DFT results

According to r2SCAN+rVV10, the reaction W-O + HBr → W-Br + H-O of one molecule with one W-O bond in amorphous WO3 (at one 1.7 Å bond picked for a low transition state, with the attacked W bonded to 5 O, and the leaving O to 1 W, with the molecule beside it, before it reacts) (remark: a learned potential made the glass; its cells are open ones, with large voids) has a QTAIM charge of the attacked W center of 2.98 e, a net atomic charge of the leaving O from Bader analysis of -0.80 e, a Bader effective charge of the Br atom originating from the molecule of -0.05 e and a Bader charge on the transferred H atom of 0.15 e.